NF3 adsorbed on the clean α-Al2O3(0001) surface, coverage 0.73 per nm², intact / r2SCAN+rVV10 (remark: at best metastable, as a reacted form is lower in r2SCAN+rVV10) / shortest bond from adsorbate N to surface Al: 2.15 Å / largest change in F-N bond length on adsorption: -0.021 Å
pyridine adsorbed on bare NiAl(110), coverage 1.08 per nm², intact / vdW-DF2 / shortest bond from adsorbate N to surface Al: 2.14 Å